r2SCAN+rVV10 predicts that acetylacetone (enol) adsorbed on clean cobalt (0001) surface (0.84 nm² surface unit cell) has a ΔE<sub>ads</sub> for the molecularly adsorbed state (negative = stable) of -1.35 eV.